Within PBEsol (partly with r2SCAN force constants) + T-matrix and Boltzmann transport, the Si vacancy in 4H-silicon carbide (4H, hexagonal silicon site, +2 charge state, electron-phonon scattering neglected, isotropic average) (remark: the same calculation in r2SCAN missed its lab check on dopants that give free carriers; the defect's scattering is probably a little low; the change in the bonds probably reaches beyond the atoms calculated; rough, as it's largely extrapolated to long waves; from a small supercell, whose images affect the defect strongly; a lower structure may have been missed; this charge state may not be the stable one; sensitive to a small gap between the defect's levels) is found to have a lattice part of the thermal conductivity at 300 K with 1 × 10²¹ defects per cm³ of 40.5 W/m-K.